the study of a defect in HSE06 (with r²SCAN's lattice and size correction) predicts that the H_i defect in monoclinic ordered Ga0.5Al1.5O3 in Cm, monoclinic has a formation energy of interstitial H⁺ at the valence-band top, from H2 gas, by HSE06 of -1.90 eV.